Simulation summary

crystal; symmetry; case; functional; result
Eu2SiO4; Pnma; (101) surface; DFT-r2SCAN; adsorption energy of intact H2 (r²SCAN) -0.13 eV
Sc2Ag2Zn15; R-3m; -; DFT-r2SCAN; formation enthalpy -0.20 eV atom⁻¹
tetragonal Sr3ZnON2; P4/mmm; -; DFT-HSE06; "theoretical lowest direct bandgap 1.93 eV; theoretical E_g^SOC 1.81 eV; ρ 4.80 g/cc; formation energy with respect to competing phases 11 meV/atom"
monoclinic Fe3Al8; C2/c; -; DFT-r2SCAN; theoretical VBM–CBM gap 0.00 eV
tetragonal Hf3Re2Ag; P4/mmm; -; DFT-r2SCAN; K_0 160 GPa
cubic Ag3Ge5P6; I-43m; substitutional Pd impurity at the Ag site; the study of a defect in DD-RSH-CAM (with r2SCAN+rVV10's lattice and size correction); "E_A − E_VBM of the defect (DD-RSH-CAM) 0.26 eV; depth of the deepest CTL from the closest band edge (DD-RSH-CAM functional) 0.26 eV"
(123)-oriented orthorhombic Ti5Rh6Al surface; Immm; -; DFT (LDA); E_vac − E_F 4.61 eV
Cu2SiO3; P212121; -; DFT-r2SCAN; volume 10.8 A^3/atom